First-principles data

r²SCAN+rVV10//rev-vdW-DF2 run on loss of one H atom from adsorbed SiH₂OCH₃ to the surface, forming SiHOCH₃* and H*, on Si-terminated TaSi₂(101̄2) (remark: not checked against measurements; the surface itself rearranges) finished: reaction energy (each species adsorbed separately) = -0.14 eV